DFT results

According to HSE06, palladium at an interstitial site in YAG (Al₅O₁₂Y₃) has a d_min(Pd–O), q = +4 of 1.95 Å, a d_min(Pd–O), q = +3 of 1.89 Å, a d_min(Pd–O), q = +2 of 1.90 Å, a d_min(Pd–O), q = +1 of 1.95 Å and a d_min(Pd–O), q = 0 of 1.97 Å.
At the r²SCAN level, a palladium-for-dysprosium substitution in bixbyite Dy₂O₃ (substitutional site 8a, coordination number 6 with O ligands, mean bond length at the site 2.28 Å) shows a d_min(Pd–O), q = -3 of 2.08 Å and a Pd dopant offset from the lattice site at q = -3 of 1.28 Å.
At the r²SCAN level, palladium at an interstitial site in rutile GeO₂ shows a d_min(Pd–O), q = +4 of 1.90 Å, a d_min(Pd–O), q = +3 of 1.90 Å, a d_min(Pd–O), q = +2 of 1.91 Å, a d_min(Pd–O), q = +1 of 1.96 Å and a d_min(Pd–O), q = 0 of 2.01 Å.
According to HSE06, a palladium-for-titanium substitution in O₆Pb₂TiZr in R3m, #160 has a d_min(Pd–O), q = -4 of 2.01 Å and a Pd dopant offset from the lattice site at q = -4 of 1.16 Å.